First-principles data

harmonic transition-state theory on rev-vdW-DF2 gives the reaction Ir(C2H4)2(acac)* → Ir(C2H4)2* + acac* on Ir(111) precovered with 5.6 CO per nm² (1.61 nm² cell, acac: acetylacetonate) (remark: this method missed its lab check on clean surfaces' barriers; DFT didn't follow the whole path; may be too fast, as any rise to the separated fragments isn't counted) a base-10 logarithm of the forward reaction rate constant in s⁻¹ at 200 °C of 6.0, a base-10 logarithm of the forward reaction rate constant in s⁻¹ at 300 °C of 7.2, a base-10 logarithm of the forward reaction rate constant in s⁻¹ at 400 °C of 8.1 and a log10(s_r) at 300 °C, with s_r the reactive sticking coefficient without blocking by the layer of -0.1.

harmonic transition-state theory on r2SCAN+rVV10//rev-vdW-DF2 predicts that the reaction Ru(CO)₅* → Ru(CO)₄* + CO* on Al-terminated RuAl(100) whose surface already holds 6.2 CO per nm² (A = 1.61 nm²) (remark: the same calculation in rev-vdW-DF2 missed its lab check on clean surfaces' barriers; may be too fast, as any rise to the separated fragments isn't counted) has a base-10 logarithm of the forward reaction rate constant in s⁻¹ at 200 °C of 9.4, a base-10 logarithm of the forward reaction rate constant in s⁻¹ at 300 °C of 10.4 and a base-10 logarithm of the forward reaction rate constant in s⁻¹ at 400 °C of 11.0.

harmonic transition-state theory on r2SCAN+rVV10//rev-vdW-DF2 predicts that cyclo[CH₂CH₂CH₂CH₂CH₂CH₂CH₂CH]* → cyclo[CH₂CH₂CH₂CH₂CH₂CH₂CHCH]* + H* on the Al/Cu-terminated η2-CuAl(001) surface (axes b < c < a) (remark: the same calculation in rev-vdW-DF2 missed its lab check on barriers) has a base-10 logarithm of the forward reaction rate constant in s⁻¹ at 200 °C of 2.6, a base-10 logarithm of the forward reaction rate constant in s⁻¹ at 300 °C of 4.5, a base-10 logarithm of the forward reaction rate constant in s⁻¹ at 400 °C of 5.8 and a log₁₀(k_−1/s⁻¹), reverse step, per site with θ = 1 for each reacting adsorbate, T = 300 °C of 6.1.

harmonic transition-state theory on r2SCAN+rVV10//rev-vdW-DF2 gives NH₃* + I* → NH₂* + HI* on Mo(110) (6.2 I/nm² precoverage) (A = 1.12 nm²) (remark: the same calculation in rev-vdW-DF2 missed its lab check on clean surfaces' barriers; the barrier may be too high, as the path starts above the reactants' lowest state) a common logarithm of the rate constant of the forward reaction in s⁻¹ per site, at 200 °C and unit coverages of -6.6, a common logarithm of the rate constant of the forward reaction in s⁻¹ per site, at 300 °C and unit coverages of -3.2, a common logarithm of the rate constant of the forward reaction in s⁻¹ per site, at 400 °C and unit coverages of -0.8 and a log₁₀(k_−1/s⁻¹), reverse step, per site with θ = 1 for each reacting adsorbate, T = 300 °C of 10.6.